Computed values

W(110) with adsorbed Al(CH<sub>3</sub>)Br
functional: rev-vdW-DF2
remark: a bond is so stretched that an adsorbate may be little more than its pieces; some starts fell apart, so it may be short-lived
minimum adsorbate–surface Al–W distance: 2.62 Å
minimum adsorbate–surface Br–W distance: 2.68 Å
r(Al–C) within the adsorbate: 1.96 Å
r(C–H) within the adsorbate: 1.10 Å